Simulation summary

Formula, Theory, Remark, Mass density [g cm⁻³], Young's modulus [GPa], CN_avg, avg. bond length [Å], Formation energy [eV/atom]
amorphous As28Ge25Se47, r²SCAN+rVV10, a learned potential made the glass, 4.484, 21.906, 2.773, 2.427, -0.091